DFT results

| Compound | Space group | Case | Theory | Remark | Result | measured |
|---|---|---|---|---|---|---|
| Ag1 In1 S2 | P3m1 | - | DFT (PBEsol) | - | density of states within about 0.4 eV of the Fermi level 0.168 states/eV per atom | - |
| Ge1 Sb2 Se1 Te3 | R3m | - | rVV10 | - | computed smallest direct gap 0.426 eV | - |
| TiC | - | (001) film, about 13 Å thick, with Hf for the outermost Ti | DFT (r2SCAN) | - | computed band gap 0.00 eV | - |
| Mn1 O4 V1(001) slab | P21/c | 4.9 Å film | DFT (PBE) | - | mean distance to the nearest neighbour 1.772 Å; distance between the film's outermost nuclei 4.252 Å; shortest distance between two atoms 1.731 Å | - |
| As2 Ca1 Co2(101) slab | I4/mmm | 7.4 Å film | PET-OMat-S (machine-learned potential) | - | surface energy 0.86 J/m² | - |
| B2 IrAl(110) slab | - | 8.5 Å film | DFT (PBEsol) | - | surface energy 2.16 J/m² | - |
| Hf1 Li2 N2(10-11) slab | P-3m1 | 10.0 Å film | DFT (r2SCAN) | - | ionization potential 3.51 eV | - |
| C1 Hf3 N2 | C2/m | boron substituting for carbon (B_C), 1 in 5 | DFT (PBEsol) | - | substitution energy 0.77 eV | - |
| S2 Se3 Te1 Zn6(100) slab | C2 | 17.9 Å film | Stillinger-Weber (force field) | - | surface energy 1.00 J/m² | - |
| zinc-blende InAs | F-43m | (110) surface, 4.3 Å film | MACE-MPA-0 (machine-learned potential) | - | surface energy 0.40 J/m² | surface energy 0.43 J/m² (single crystal, (110) face, indentation) |
| Ge1 Mn1 Pd1(10-10) slab | P-62m | 4.1 Å film | DFT (PBEsol) | - | density of states within about 0.2 eV of the Fermi level 0.599 states/eV per atom; spin polarisation near the Fermi level -28.94 %; largest spin moment on one atom 3.730 μB | - |
| N1 Nb1(110) slab | I41md | 7.1 Å film | LAK | doubtful: it includes the strain energy of another functional's geometry | surface energy 2.47 J/m² | - |
| TaSTe | F-43m | (001) surface, 16.0 Å film | DFT (LDA) | - | work function 4.84 eV | - |
| φ-AgIn2 | I4/mcm | neutral In vacancy, 24-atom cell, Ag-rich | PET-OMat-S (machine-learned potential) | - | defect formation energy 0.41 eV | - |
| Ag3 Cl4 Cu1 | P-43m | - | r2SCAN+D3(BJ) | doubtful: it includes the strain energy of another functional's geometry | energy of mixing from CuCl and AgCl in the F-43m structure 0.671 meV/atom | - |
| InAlO3 | R32 | N substituting for O (next to 2 Al and 2 In), 16.7% N | DFT (PBEsol) | - | net spin moment of the cell 1 μB | - |
| 3C-Ag | - | - | DFT (PBEsol) | - | bulk modulus 120 GPa | bulk modulus 103 GPa (fcc, polycrystal) |
| N3 Ta2 V1 | P-6 | - | DFT (PBEsol) | - | density of states within about 0.4 eV of the Fermi level 0.267 states/eV per atom | - |
| C6 Si5 Sn1 | Cm | - | DFT (PBE) | - | lattice constant a 16.56 Å; lattice constant b 3.170 Å; lattice constant c 5.219 Å | - |
| CoAg | P-6m2 | (11-20) surface, 9.3 Å film | DFT (PBEsol) | - | mean distance to the nearest neighbour 2.451 Å; distance between the film's outermost nuclei 8.490 Å; shortest distance between two atoms 2.217 Å | - |
| I1 Sb1 Te2(001) slab | Pmma | 17.0 Å film | DFT (PBEsol) | - | mean distance to the nearest neighbour 2.897 Å; distance between the film's outermost nuclei 15.22 Å; shortest distance between two atoms 2.737 Å | - |
| H1 Li1 S1 | Ama2 | neutral lithium-site vacancy (V_Li), 48-atom cell | HSE06@PBE | - | computed widest gap near the Fermi level 2.578 eV; computed gap between filled and empty levels 1.813 eV; net spin moment of the cell 1 μB; largest spin moment on one atom 0.251 μB | - |
| Bi1 Ge1 Sb1 Te4 | R3m | ultrathin sheet, 1 layer | optB88-vdW | - | ionization potential 5.32 eV | - |
| β-Si3N4 | P63/m | neutral silicon-site vacancy (V_Si), 42-atom cell | HSEsol | - | computed widest gap near the Fermi level 3.626 eV; computed gap between filled and empty levels 0.707 eV; net spin moment of the cell 4 μB; largest spin moment on one atom 0.684 μB | undoped Si3N4 (γ, spinel, Fd-3m): band gap 5.05 eV (direct) |